## barium hexafluorostannate (Fm-3m), -0.8% biaxial strain in the (111) plane
B3LYP results
computed band gap: 8.29 eV

## MnFeNi4 (Pmmm)
PBEsol results
volume: 10.6 Å³ per atom

## InB4P2As3 (Imm2)
r2SCAN results
computed band gap: 0.00 eV

## Ti2MnIr2PdSn2 (P-4m2)
PBEsol results
volume: 15.2 Å³ per atom

## C5H5BrClN (Pca2_1), at 2 GPa
PBEsol+D3 results
electron effective mass: 3.52 electron masses

## V3PtB4 (Pmmm)
optB86b-vdW results
density of states within about 0.2 eV of the Fermi level: 0.817 states/eV per atom

## Hg2Cd6S7Se (P3m1)
HSE06 results
computed band gap: 1.30 eV

## HfZrC2 (P4/mmm)
PET-MAD-S 1.6 (machine-learned potential) results
remark: without LO-TO splitting
highest zone-center phonon: 528 cm⁻¹

## CaLaGaSn (Amm2)
PBEsol results
density of states within about 0.2 eV of the Fermi level: 0.552 states/eV per atom
mean Fermi velocity: 3.042 10⁵ m/s
shear modulus (Hill average): 29.48 GPa
Young's modulus (Hill average): 74.29 GPa
Poisson's ratio (Hill average): 0.260
longitudinal speed of sound in a polycrystal: 4.112 km/s

## 1T-titanium disulfide, +4.5% shear strain between [1-100] and [11-20]
v2-sregTM results
computed band gap: 0.00 eV
experiment: unstrained TiS2 (C6, P-3m1): optical gap 0.7 eV (298 K, Ti1+xS2, x near 0)

## Mo4Co2NiAg (Pmm2)
PBEsol results
formation energy: 0.17 eV per atom

## Cs2RbInF6 (Fm-3m)
CAM-B3LYP results
computed smallest direct gap: 10.98 eV

## Nb4Co3PtSi8 (I-42m)
N12 results
remark: doubtful: it includes the strain energy of another functional's geometry
formation energy: -0.77 eV per atom

## Y3Co2Zn (P4/mmm)
PBEsol results
lattice constant a: 3.341 Å
lattice constant c: 10.31 Å
density: 6.487 g/cm³
mean distance to the nearest neighbour: 2.882 Å

## Ca3Cu2Cd2P4 (P-3m1)
PBEsol results
density: 4.611 g/cm³
mean distance to the nearest neighbour: 2.590 Å
lattice constant a: 4.105 Å
lattice constant c: 14.71 Å
mean distance from the Cd site to its 4 nearest neighbours: 2.608 Å

## Cu4HfZrSe6 (Pm), +1.6% uniaxial strain along [010]
r2SCAN+D3(BJ) results
energy relative to the unstrained cell: 1.849 meV/atom
uniaxial stress, positive in tension: 1.784 GPa